Simulation summary

Task: estimate the r2SCAN result for a Mo dopant on a Ta site (Mo_Ta) in tetragonal Ru₂TaTi₃ (P4/mmm) (1 in every 4 substituted).
Answer: density of electronic states g(E) within roughly 0.4 eV on either side of the Fermi level 0.628 states/eV per atom

Q: What does HSE06 give for tetragonal Pd₉MnHf₂ (P4/mmm)?
A: The density of electronic states g(E) within roughly 0.4 eV on either side of the Fermi level is 0.258 states/eV per atom, the spin polarisation in the vicinity of the Fermi level is -2.78 % and the maximum site-projected spin moment is 4.531 μ_B.

Q: What does PBEsol give for Hf4NbMoC6 (Amm2)?
A: The density of electronic states g(E) within roughly 0.4 eV on either side of the Fermi level is 0.423 states/eV per atom.

Q: What does HISS give for Au3Cu (Pm-3m)?
A: The density of electronic states g(E) within roughly 0.4 eV on either side of the Fermi level is 0.226 states/eV per atom.